Simulation summary

1. Sr2ZnF2 [I4/mmm]: r²SCAN, with independent particles film k at 365 nm 0.94, real part of the film's complex refractive index at 365 nm 1.71